Computed values

Co₇Ni₃ [No. 38] | r2SCAN meta-GGA | formation energy 0.00 eV per atom